At the r²SCAN+rVV10 level, wurtzite AlN:In with 16.7% cation substitution and In columns running along the c axis (stress-free, Al40In8N48 cell) shows an effective coordination number of Al of 4.0, a d_mean(Al), bond length of 1.897 angstrom, an effective coordination number of In of 4.0, a d_mean(In), bond length of 2.129 angstrom, an effective coordination number of N of 3.8 and a d_mean(N), bond length of 1.915 angstrom. According to r²SCAN+rVV10, rock salt Al0.67Sc0.33N with Be on 4.17% of the cation sites and O on 4.17% of the anion sites (stress-free, one quasi-random Al30Sc16Be2N46O2 cell) has an effective coordination number of Al of 5.8, a d_mean(Al), bond length of 2.060 angstrom, an effective coordination number of Sc of 5.9, a d_mean(Sc), bond length of 2.159 angstrom, an effective coordination number of Be of 3.0 and a d_mean(Be), bond length of 1.746 angstrom. At the r²SCAN+rVV10 level, tetragonal (P42/nmc) Hf0.5Zr0.5O2:Al with Al at a cation-site fraction of 6.25% and compensating V_O at an O-site fraction of 1.56% (clamped to the polar phase's (111) plane at -2% biaxial strain, in its own lowest orientation, one quasi-random Hf15Zr15Al2O63 cell) (remark: the tetragonal cell is distorted, and is tetragonal only on average) shows an effective coordination number of Al of 4.2, a d_mean(Al), bond length of 1.835 angstrom, an effective coordination number of Hf of 6.3, a d_mean(Hf), bond length of 2.115 angstrom, an effective coordination number of Zr of 6.6 and a d_mean(Zr), bond length of 2.144 angstrom. At the r²SCAN+rVV10 level, wurtzite AlN with 41.7% In on the cation sublattice (stress-free, one quasi-random Al28In20N48 cell) shows an effective coordination number of Al of 4.0, a d_mean(Al), bond length of 1.914 angstrom, an effective coordination number of In of 4.0, a d_mean(In), bond length of 2.131 angstrom, an effective coordination number of N of 3.6 and a d_mean(N), bond length of 1.972 angstrom. At the r²SCAN+rVV10 level, layered hexagonal (held flat) AlN (clamped to the wurtzite phase's (0001) plane at +3% biaxial strain) shows an effective coordination number of Al of 4.2, a d_mean(Al), bond length of 1.895 angstrom, an effective coordination number of N of 4.2 and a d_mean(N), bond length of 1.895 angstrom. According to r²SCAN+rVV10, yttrium-doped zinc blende Al0.83Sc0.17N, 12.5 at.% on the cation sublattice (stress-free, one quasi-random Al34Sc8Y6N48 cell) has an effective coordination number of Al of 4.0, a d_mean(Al), bond length of 1.915 angstrom, an effective coordination number of Sc of 4.0, a d_mean(Sc), bond length of 2.073 angstrom, an effective coordination number of Y of 4.0 and a d_mean(Y), bond length of 2.203 angstrom. According to r²SCAN+rVV10, Hf0.5Zr0.5O2 + 6.25 at.% Al (cation basis), orthorhombic Pbca, antipolar, with 1.56% of O sites empty to balance the dopant charge (stress-free, one quasi-random Hf15Zr15Al2O63 cell) has an effective coordination number of Al of 4.8, a d_mean(Al), bond length of 1.907 angstrom, an effective coordination number of Hf of 6.8, a d_mean(Hf), bond length of 2.131 angstrom, an effective coordination number of Zr of 6.6 and a d_mean(Zr), bond length of 2.140 angstrom. According to r²SCAN+rVV10, Al0.83Sc0.17N in the flat-layer P6_3/mmc-type hexagonal structure (planarity imposed), 16.7% of cation sites occupied by Y (stress-free, one quasi-random Al32Sc8Y8N48 cell) has an effective coordination number of Al of 4.2, a d_mean(Al), bond length of 1.973 angstrom, an effective coordination number of Y of 4.8, a d_mean(Y), bond length of 2.234 angstrom, an effective coordination number of Sc of 4.7 and a d_mean(Sc), bond length of 2.114 angstrom. At the r²SCAN+rVV10 level, AlN in the flat-layer P6_3/mmc-type hexagonal structure (planarity imposed), 8.33% of cation sites occupied by Sc (clamped to the wurtzite phase's (0001) plane at 0% biaxial strain, one quasi-random Al44Sc4N48 cell) shows an effective coordination number of Al of 3.5, a d_mean(Al), bond length of 1.830 angstrom, an effective coordination number of Sc of 4.3, a d_mean(Sc), bond length of 2.015 angstrom, an effective coordination number of N of 3.5 and a d_mean(N), bond length of 1.840 angstrom. According to r²SCAN+rVV10, orthorhombic Pbca (antipolar) ZrO2 doped with Al at a 6.25% cation-site fraction and O-deficient through 1.56% compensating and 1.56% uncompensated O-site vacancies (stress-free, one quasi-random Zr30Al2O62 cell) has an effective coordination number of Al of 4.9, a d_mean(Al), bond length of 1.905 angstrom, an effective coordination number of Zr of 6.6, a d_mean(Zr), bond length of 2.142 angstrom, an effective coordination number of O of 3.3 and a d_mean(O), bond length of 2.122 angstrom. At the r²SCAN+rVV10 level, calcium- and hafnium-codoped wurtzite AlN, with 8.33% and 8.33% of cation sites occupied, respectively ((0001) film at +1% biaxial strain, one quasi-random Al40Ca4Hf4N48 cell) shows an effective coordination number of Al of 3.9, a d_mean(Al), bond length of 1.909 angstrom, an effective coordination number of Ca of 4.0, a d_mean(Ca), bond length of 2.261 angstrom, an effective coordination number of Hf of 4.1 and a d_mean(Hf), bond length of 2.059 angstrom. According to r²SCAN+rVV10, ZrO2 + 6.25 at.% Al (cation basis), orthorhombic Pbca, antipolar, with 1.56% of O sites empty to balance the dopant charge (clamped to the polar phase's (111) plane at +2% biaxial strain, in its own lowest orientation, one quasi-random Zr30Al2O63 cell) has an effective coordination number of Al of 4.7, a d_mean(Al), bond length of 1.914 angstrom, an effective coordination number of Zr of 6.7, a d_mean(Zr), bond length of 2.157 angstrom, an effective coordination number of O of 3.3 and a d_mean(O), bond length of 2.138 angstrom.